We ran DFT-r2SCAN on the (01-12) surface of Y4Mg3Tl [R-3m] and found that its surface energy is 1.12 J m-2.
We ran DFT-r2SCAN on the (113) surface of MnPd3Zn12 [P4/mmm] and found that its surface energy is 1.11 J m-2.
When a (100) slab of PbGa2O4 [Ama2, No. 40] is calculated with DFT-r2SCAN, the surface energy is 0.84 J m-2.
When a (118) slab of Sr2Cu2CoO2S2 [I4/mmm, No. 139] is calculated with DFT-r2SCAN (remark: perhaps lowered by a distortion), the surface energy is 0.76 J m-2.
When a (111) slab of Sc4Pd7Ge6 [Im-3m, No. 229] is calculated with DFT-r2SCAN, the surface energy is 1.26 J m-2.
When a (10-10) slab of Sc6Te2Se [P-62m, No. 189] is calculated with DFT-r2SCAN, the surface energy is 1.00 J m-2.
We ran DFT-r2SCAN on a (211) slab of Ti10CoAs5 [I422, No. 97] and found that its surface energy is 1.86 J m-2.
When a (10-11) slab of BaSrCa2Si2O8 [P-3, No. 147] is calculated with DFT-r2SCAN, the surface energy is 0.94 J m-2.
When the (201) surface of L10 CoNi [P4/mmm] is calculated with DFT-r2SCAN, the surface energy is 2.52 J m-2.
We ran DFT-r2SCAN on a (114) slab of MnFe2B4 [Immm, No. 71] and found that its surface energy is 2.21 J m-2.
When the (010) surface of Ca2NiAlO5 [Ima2] is calculated with DFT-r2SCAN, the surface energy is 1.48 J m-2.
We ran r2SCAN+D4 on the (102) surface of P2Br4 [P-1] and found that its surface energy is 0.10 J m-2.
When the (131) surface of Rh2CuZn3 [Cmmm] is calculated with DFT-r2SCAN, the surface energy is 1.72 J m-2.
We ran r2SCAN+rVV10 on the (10-12) surface of Ge3Te2S [P-3m1] and found that its surface energy is 0.29 J m-2.
When a (0001) slab of CdAl4Sb4S [R3m, No. 160] is calculated with r2SCAN+rVV10 (remark: may be polar), the surface energy is 0.90 J m-2.
When a (211) slab of Sc2Ir [Fd-3m, No. 227] is calculated with DFT-r2SCAN, the surface energy is 1.58 J m-2.